Simulation summary

formula, method, dopant segregation energy referenced to the bulk [eV], electron Schottky barrier shift Δφ_Bn [eV], extra volume due to the impurity atom [Å3]
"Si0.5Ge0.5 contacted by amorphous Ti0.33(Si,Ge)0.67 (sample 2) with P in place of Ge at site 4 of plane 4 (neighboring atoms: 1 Ge, 3 Si)", "r2SCAN (VASP, relaxed)", -0.47, -0.941, -1.68